With r²SCAN+SOC, we obtain for Ag replacing Mg in cubic MgLaCuGa (F4̄3m, no. 216) (1 out of 8) a substitution energy of 0.40 eV.

With r²SCAN+rVV10, we obtain for a (0001)-oriented rhombohedral Fe₄Co₃ surface (R3̄m, no. 166) (17.0 Å thick film) a surface energy of 2.95 J/m2.

With HSE06, we obtain for As replacing S (next to 3 Cd) in monoclinic PbCd₃S₄ (Pm, no. 6) (1 out of 16) a computed gap between filled and empty levels of 0.726 eV, a net spin moment of the cell of 1 μB and a largest spin moment on one atom of 0.279 μB.

With HSEsol, we obtain for a (001)-oriented orthorhombic V₃B₃C surface (Cmcm, no. 63) (5.9 Å thick film) a density of states within about 0.2 eV of the Fermi level of 0.286 states/eV per atom.

With PET-OMAD-S+D3(BJ) (machine-learned potential), we obtain for monoclinic Ga₂Te₃Se₂ (C2/m, no. 12) a volume of 25.6 Å³/atom.

Calculations on orthorhombic TaW₃Mo₄ (Immm, no. 71) with HISS yield a computed band gap of 0.00 eV.

Calculations on Mn4VPtC2 (Immm) with HSE06 (remark: doubtful: the cell and its end members may not have kept one structure) yield an energy of mixing from V5PtC2 and Mn5PtC2 in the Immm structure of 811.4 meV/atom.

With MACE-MPA-0 (machine-learned potential), we obtain for O replacing P in tetragonal AgCu₅P (P4/mmm, no. 123) (1 out of 4) a substitution energy of -0.04 eV.

Calculations on Ca replacing Y in trigonal Mg₃Y₃PdGa₂ (P31m, no. 157) (1 out of 9) with HSE06 yield a substitution energy of 0.89 eV.

With HSE06, we obtain for trigonal In₂Ga₄PAs₅ (P3m1, no. 156) a computed widest gap near the Fermi level of 0.794 eV and a computed gap between filled and empty levels of 0.794 eV.

Calculations on Ga replacing Si (site 1 of 2) in orthorhombic Hf₂MoPtSi₂ (Pmc2₁, no. 26) (1 out of 8) with r2SCAN yield a density of states within about 0.4 eV of the Fermi level of 0.595 states/eV per atom.

With HSE06, we obtain for a neutral In-on-La antisite (18-fold site) in La3Au8In3 (C2/m) (28-atom cell, from the pure elements) (remark: doubtful: it includes the strain energy of another functional's geometry) a defect formation energy of 2.59 eV.

Calculations on La5Ag4Al (P4/mmm) with PET-OMat-S (machine-learned potential) yield an elastic constant C44 of 22.59 GPa, a Poisson's ratio (Hill average) of 0.311, a longitudinal speed of sound in a polycrystal of 3.353 km/s, a transverse speed of sound in a polycrystal of 1.755 km/s and an elastic Debye temperature of 192.5 K.

With HSE06, we obtain for Sb replacing Ta (12-fold site) in tetragonal Ta₃B₂ (P4/mbm, no. 127) (1 out of 18) a density of states within about 0.4 eV of the Fermi level of 0.229 states/eV per atom.

With PBEsol, we obtain for Mg replacing Al (site 4 of 5) in monoclinic In₃Al₅N₈ (Cm, no. 8) (1 out of 10) (remark: doubtful) a net spin moment of the cell of 0.333 μB and a largest spin moment on one atom of 0.076 μB.

With r²SCAN+SOC, we obtain for a neutral S-site vacancy (3-fold site) in tetragonal Ti₄PdS₈ (I4̄m2, no. 119) (26 atoms per supercell, pure elements as reference) a defect formation energy of 2.26 eV.

Calculations on monoclinic FeNb₂S₆ (C2/m, no. 12) with r²SCAN+rVV10 yield a volume of 19.2 Å³/atom.

With rev-vdW-DF2, we obtain for cubic AgCu₄Bi (F4̄3m, no. 216) (remark: doubtful) a density of states within about 0.4 eV of the Fermi level of 0.249 states/eV per atom.

Calculations on hexagonal Ta₂WN₃ (P6̄m2, no. 187) with PBEsol yield a volume of 10.4 Å³/atom.

Calculations on monoclinic Sc₆WSi₇ (C2, no. 5) (middle dopant pair) with r2SCAN (remark: doubtful: the average over energy may be far from the value at the Fermi level itself, and can even change the other way) yield a density of states within about 0.4 eV of the Fermi level of 0.481 states/eV per atom.

Calculations on a (101̄0)-oriented hexagonal Mg₆MnGa₂ surface (P6̄2m, no. 189) (6.9 Å thick film) with PBEsol (remark: not the ground state) yield a surface energy of 0.83 J/m2.

Calculations on the (100) surface of Mg2Ga2Al3 (C2/m) (9.5 Å film) with mBEEF yield a computed band gap of 0.00 eV.

Calculations on monoclinic Ba₂SnP₂ (P2₁/c, no. 14) with r2SCAN yield an energy of formation of -1.00 eV/atom.

With TASK, we obtain for a neutral In-site vacancy (site 1 of 3) in monoclinic In₃GaS₄ (Pm, no. 6) (calculated in a cell of 32 atoms) a net spin moment of the cell of 1 μB and a largest spin moment on one atom of 0.412 μB.

Calculations on Al replacing Sn in cubic LiNbOsSn (F4̄3m, no. 216) (with 12.5% aluminum) with r2SCAN yield a computed widest gap near the Fermi level of 0.432 eV and a computed gap between filled and empty levels of 0.000 eV.

With optB88-vdW, we obtain for a neutral Ga-on-In antisite (site 1 of 2) in In2Ga3Al3Sb8 (P1) (32-atom cell, from the pure elements) (remark: doubtful: it includes the strain energy of another functional's geometry) a defect formation energy of -0.24 eV.

Calculations on tetragonal Sc₂Zn (I4/mmm, no. 139) with HISS yield a computed band gap of 0.00 eV.

With PBEsol, we obtain for monoclinic TiRuO₃ (P2₁/m, no. 11) a volume of 11.5 Å³/atom.

With r2SCAN, we obtain for HfNi2Si2 (I4/mmm) a lattice constant a of 3.727 Å and a lattice constant c of 9.607 Å.

With EV93, we obtain for the (001) surface of PtAu8 (I4/mmm) (8.1 Å film) a density of states within about 0.2 eV of the Fermi level of 0.303 states/eV per atom.

With SCAN, we obtain for a (100)-oriented tetragonal actinium oxychloride surface (P4/nmm, no. 129) (10.5 Å thick film) (remark: doubtful: it includes the strain energy of another functional's geometry) a surface energy of 0.81 J/m2.

With HSE06@PBE, we obtain for a (110)-oriented cubic lithium sulfide surface (4.0 Å thick film) an electron affinity of 1.61 eV.